Calculated properties

Ag2 Br1 I1 (space group R$\bar{3}$m, no. 166) was studied in the study of doping limits (r2SCAN+rVV10, against HSE06's band edges), where its n-type Fermi-level pinning position below the conduction band edge equals 1.01 eV.